Simulation summary

| formula | system | functional | remark | reaction energy relative to isolated adsorbed species, without coadsorbate interactions [eV] |
|---|---|---|---|---|
| H loss from adsorbed N2H4 to give NH2NH* and H* on Rh(211) after preadsorption of 1.7 C5H5 per nm² | 1.78 nm² surface supercell | optB88-vdW//rev-vdW-DF2 | not checked against measurements; the search may have missed a lower arrangement of the layer | -0.48 |